Simulation summary

According to rVV10, an atomically thin sheet of InGeTe3 [P-31m, #162] (thickness of 4 layers) (remark: doubtful) has a cleavage energy Ecl of 0.43 J/m2.

According to MACE-MPA-0+D3(BJ) (machine-learned potential), a sheet of Hf2ZrS3Se3 [P31m] (2 layers) has a cleavage energy Ecl of 0.44 J/m2.

At the r2SCAN+D3(BJ)-ATM level, a sheet of ZrSn3Se8 [P2/m] (2 layers) shows a cleavage energy Ecl of 0.25 J/m2.

At the HSE06+D3 level, an atomically thin sheet of C2N2H5Cl [Cmc2_1, #36] (thickness of 2 layers) shows a cleavage energy Ecl of 0.24 J/m2.